{"compound": "Mg3 O8 Zn5", "space_group": "Pm", "system": "neutral point defect Hᵢ, 32-atom cell", "method": "GGA-PBE", "maximum host-atom displacement [Å]": 0.444}
{"compound": "C2 Mg2 O3 Se3", "space_group": "C2", "system": "point defect N_O (3-fold site), 1 in 9", "method": "LDA", "remark": "doubtful: it includes the strain energy of another functional's geometry", "substitutional energy [eV]": 3.21}
{"compound": "Sn3Si5", "space_group": "Amm2", "method": "GGA-PBEsol", "average volume per atom [Å^3/atom]": 24.9}
{"compound": "Hg4Zn2SeS2Te3", "space_group": "Pm", "method": "GGA-PBEsol", "ΔEf [eV per atom]": -0.25}
{"compound": "B3 AlAs (110)", "system": "6.0 Å film", "method": "MS2", "remark": "doubtful: it includes the strain energy of another functional's geometry", "surface energy [J/m^2]": 0.95}
{"compound": "AuCuSn2", "space_group": "P-3m1", "system": "(11-20) surface, 8.5 Å film", "method": "SevenNet-0 (machine-learned potential)", "surface energy [J/m^2]": 0.50}
{"compound": "Nb1 S1 Se1", "space_group": "R3m", "system": "free-standing 2D crystal, 1 layer", "method": "PBE+D3(BJ)", "remark": "doubtful", "WF [eV]": 5.81}
{"compound": "zinc-blende InAs", "space_group": "F-43m", "method": "GGA-PBEsol", "lattice parameter along the a axis [Å]": 6.092, "ρ [g/cc]": 5.575, "mean nearest-neighbour distance [Å]": 2.638, "shortest interatomic distance [Å]": 2.638, "measured": "a = 6.06 Å (unstrained), density = 5.67 g/cm³ (cubic, 298 K)"}
{"compound": "Mg5 S4 Te1", "space_group": "R-3m", "system": "neutral point defect Cuᵢ, 30-atom cell, from the pure elements", "method": "PET-MAD-S 1.6 (machine-learned potential)", "E_f [eV]": 1.47}
{"compound": "Ag3 Ti1 (111)", "space_group": "Pm-3m", "system": "4.7 Å film", "method": "EAM (force field)", "surface energy [J/m^2]": 1.02}
{"compound": "Ga1 Na1 S2", "space_group": "I-42d", "system": "point defect Li_Na, 1 in 8", "method": "GGA-PBEsol", "lattice parameter along the a axis [Å]": 6.274, "c lattice constant [Å]": 9.181, "avg. dopant–NN distance (4 neighbors) [Å]": 2.612, "volume change per atom [%]": -1.040}
{"compound": "Ir2 Si2 Ta1 Zr1", "space_group": "Pmn2₁", "system": "neutral point defect V_Zr, 24-atom cell, from the pure elements", "method": "r²SCAN", "E_f [eV]": 4.18}
{"compound": "theta-Al₂O₃ (001)", "system": "5.5 Å film", "method": "GGA-PBEsol", "electron affinity (EA) [eV]": 3.64, "measured": "Al2O3 (phase not stated): electron affinity = 1.35 eV"}
{"compound": "CuPt-ordered InGaP₂ (11-20)", "space_group": "R3m", "system": "6.0 Å film", "method": "GGA-PBE", "remark": "doubtful: it includes the strain energy of another functional's geometry", "surface energy [J/m^2]": 0.65}
{"compound": "MnP-type PdSi", "space_group": "Pnma", "method": "GGA-PBE", "density of states within about 0.2 eV of the Fermi energy [states/eV per atom]": 0.256}
{"compound": "In1 Sc2 (10-10)", "space_group": "P6₃/mmc", "system": "13.0 Å film", "method": "GGA-PBEsol", "surface energy [J/m^2]": 1.41}
{"compound": "Cu1 O1 Rb1", "space_group": "I4/mmm", "system": "point defect N_O, 25% N", "method": "mBJ", "total spin magnetic moment of the cell [Bohr magnetons]": 1, "max. atomic spin moment ms [Bohr magnetons]": 0.468}
{"compound": "SnGeO2", "space_group": "P4/nmm", "system": "neutral Ge-on-Sn antisite, under -0.75% of biaxial strain in the (001) plane, 32-atom cell", "method": "HSE03", "theoretical widest gap in the density of states around EF [eV]": 1.345, "theoretical ε(lowest unoccupied) − ε(highest occupied) [eV]": 1.345}
{"compound": "fcc Ni", "method": "r²SCAN", "magnetic moment [μB per atom]": 0.73, "measured": "saturation moment per atom = 0.6 μB (bulk)"}
{"compound": "Ce1 Fe1 Si1", "system": "thin film exposing the (100) face, about 8 Å thick (on the ordered crystal's own axes), with Al for the outermost Si", "method": "GGA-PBE", "density of states within about 0.2 eV of the Fermi energy [states/eV per atom]": 1.310}
{"compound": "Cd3Zn2Se4Te", "space_group": "Cm", "system": "(010) surface, 6.5 Å film", "method": "PBE+D3", "valence band maximum below the vacuum level [eV]": 5.49}
{"compound": "B2 Fe1 Ni1 (010)", "space_group": "Pmc2₁", "system": "3.9 Å film", "method": "GGA-PBEsol", "remark": "doubtful", "density of states within about 0.2 eV of the Fermi energy [states/eV per atom]": 1.120}
{"compound": "CuPt-ordered Ga₂PAs (11-20)", "system": "7.8 Å film", "method": "WC", "theoretical direct band gap [eV]": 1.586, "measured": "GaP0.5As0.5 (alloy, F-43m): smallest direct gap = 2.04 eV (polycrystal, 1e+17 carriers per cm³, 300 K, electroreflectance)"}
{"compound": "GeSi4C5", "space_group": "I-4m2", "method": "GGA-PBE", "lattice parameter along the a axis [Å]": 3.129, "c lattice constant [Å]": 22.11, "ρ [g/cc]": 3.759, "mean nearest-neighbour distance [Å]": 1.908, "average distance from Ge to its 4 nearest neighbors [Å]": 1.969}